DD-r²SCAN predicts that an interstitial nitrogen atom in monoclinic HfO2 (net spin 0 μB at charge +1 and 1 μB at charge 0, in a metastable form at charge 0) (remark: depends on the cell's size; the host also self-traps holes; such values missed their lab check) has an E_em^vert (h⁺ capture, initial q = 0) of 5.00 eV.
HSE predicts that an interstitial platinum atom in GaN (net spin 0 μB at charge +4 and 1 μB at charge +3) (remark: one charge is never the lowest (negative U); such energies were too low in their lab check) has a vertical emission energy for radiative electron capture at charge state +4 of 2.03 eV and a vertical photoionisation energy for hole release from charge state +4 of 1.18 eV.
DD-r²SCAN gives a germanium substitutional on nitrogen in beta-Si3N4 (P6_3/m, #176) (on the N site with 3 Si neighbours at a mean 1.73 Å, net spin 0 μB at charge +3 and 1 μB at charge +2, in a metastable form at charge +3) (remark: a lower electronic state was found; one charge is never the lowest (negative U); such values missed their lab check) a vertical emission energy for radiative electron capture at charge state +3 of 4.50 eV and a vertical photoionisation energy for hole release from charge state +3 of 2.45 eV.
r²SCAN gives interstitial Ni in 4H-SiC (P63mc) (net spin 2 μB at charge +2 and 1 μB at charge +1, in a metastable form at charge +1) (remark: such energies were too low in their lab check) a vertical emission energy for radiative electron capture at charge state +2 of 1.88 eV and a vertical photoionisation energy for hole release from charge state +2 of 0.72 eV.